Calculated properties

- the reaction CH3CH2OH* → CH3CH2O* + H* on Ir(111) precovered with 1.9 (MeCp) per nm², 1.61 nm² cell: optB88-vdW//rev-vdW-DF2 (remark: not checked against measurements) energy of reaction with all species adsorbed separately 0.09 eV
- H-terminated Ge(111) (one H per surface Ge atom), etch step F2(g) → F (on a further Ge) + F (on the site's own Ge), with the surface's Ge-Ge and Ge-Ge (the named bond) parted, and Ge-H formed (the first reaction of F2 near the Ge-Ge back bond of (*Ge)3GeH), 1.25 nm² surface cell: RPBE//r²SCAN+rVV10 (remark: not checked against measurements) E(product) − E(separated reactants) -3.83 eV
- NH2/NH-terminated β-Si3N4(0001) (6.0 NH2/nm², 6.0 NH/nm²), etch step (*N)2(*NH)Hf(NH2) + HCl(g) → (*N)2(*NH)HfCl + NH3(g) (HCl replacing NH2; Hf in place of the reacting Si atom; the site also has a dative bond to *NH), 1.50 nm² surface cell: r²SCAN+rVV10 (remark: not checked against measurements) relative energy of the separated products (separated reactants = 0) -1.45 eV, energy of the adsorbed products relative to the separated reactants -1.87 eV, desorption energy of the gas-phase product 0.42 eV
- amorphous silicon oxyfluoride (SiOF) whose F atomic fraction is 7% (represented by Si36F8O68), reaction Si-O + H2S → Si-SH + H-O of one molecule with one Si-O bond, a single typical 1.62 Å bond between the attacked Si (bound to 4 O) and the leaving O (bound to 2 Si, bond angle 142°): r²SCAN on r²SCAN+rVV10 geometries (remark: the same calculation in r2SCAN+rVV10 missed its lab check on reaction energies; the glass is a bond-switching model) energy change on reaction, starting from the free gas and the gas-free glass (negative when favoured) 1.72 eV
- the reaction N2H4* → NH2NH* + H* on Ru(0001) precovered with 1.9 chd per nm², 1.59 nm² cell, chd: 1,3-cyclohexadiene: optB88-vdW//rev-vdW-DF2 (remark: not checked against measurements) energy of reaction with all species adsorbed separately -0.70 eV
- amorphous-phase Hf2Si2O5N2, reaction Hf-O + HCl → Hf-Cl + H-O of one molecule with one Hf-O bond, single typical site: bond length 2.33 Å, Hf under attack with 5 O and 3 N neighbors, departing O with 1 Si and 2 Hf neighbors at 92° and 100° to the bond: r²SCAN+rVV10 (remark: this method missed its lab check on reaction energies; a learned potential made the glass; other bonds change too; the search is unsure in glasses with a metal; the molecule falls apart with no barrier; includes a lasting rearrangement of the glass) energy change on reaction, starting from the free gas and the gas-free glass (negative when favoured) 0.21 eV
- elementary step CH3N(CH3)CH(O)CHN(CH3)CH3* + * → CH3N(CH2)CHCH(O)N(CH3)CH3* + H* on Co(0001): RPBE//rev-vdW-DF2 (remark: not checked against measurements) energy of reaction with all species adsorbed separately 0.03 eV
- hydroxylated rutile SnO2(110) with terminal OH at 4.7 nm⁻² and bridging OH at 4.7 nm⁻², reaction O-H* + Ti(NMe2)4 → O-Ti(NMe2)3* + HNMe2 (first ligand exchange), 1.29 nm² surface cell: HSE06-D3(BJ)//r²SCAN+rVV10 (remark: not checked against measurements; sensitive to the slab's thickness) reaction energy after desorption of the gaseous product, relative to the separated reactants -1.08 eV, reaction energy ΔE, separated reactants → adsorbed products (before desorption) -1.72 eV, E_des of the gaseous product 0.64 eV